| compound | case | functional | remark | E_act vs. separately adsorbed reactants [eV] |
|---|---|---|---|---|
| cyclo[C(C(CH)(CH3))CCHC(CH3)(O)CHCH]_ad + O_ad → cyclo[C(C(C)(CH3))CCHC(CH3)(O)CHCH]_ad + OH_ad on the (10-11) surface of Ru | - | rev-vdW-DF2 | this method missed its lab check | 1.75 |
| the reaction MoBr4* + Zn* → MoBr3* + ZnBr* on Mo(110) precovered with 14.3 Zn per nm² | 1.12 nm² cell | r2SCAN+rVV10//rev-vdW-DF2 | the same calculation in rev-vdW-DF2 missed its lab check on clean surfaces' barriers; the barrier may be too low, as DFT didn't follow the whole path; DFT didn't follow the whole path | 0.49 |
| elementary step acac* + N2H4* -> Hacac* + NH2NH* on the Rh(111) surface | Hacac: acetylacetone (enol), acac: acetylacetonate | r2SCAN+rVV10//rev-vdW-DF2 | the same calculation in rev-vdW-DF2 missed its lab check; a lower minimum lies just before the saddle; the slab's lower magnetic state isn't used | 0.28 |
| Langmuir–Hinshelwood step IrF6* + BH2* → IrF5* + BH2F* on Ir(111) | - | r2SCAN+rVV10//rev-vdW-DF2 | the same calculation in rev-vdW-DF2 missed its lab check; a reactant or product has no intact minimum; further bonds break past the saddle | 0.53 |